{"compound": "orthorhombic MnCoSi (101) surface", "method": "r²SCAN", "work function [eV]": 4.38}
{"compound": "BaSr₃Ag₄Bi₄ (0001) surface", "space_group": "P-3m1, No. 164", "method": "r2SCAN+rVV10", "work function [eV]": 1.40}
{"compound": "LaCo₄Al (201) surface", "space_group": "Cmmm, No. 65", "method": "r²SCAN", "work function [eV]": 3.57}
{"compound": "V₃Mn₂C₄ (0001) surface", "space_group": "P-3m1, No. 164", "method": "r²SCAN", "work function [eV]": 4.45}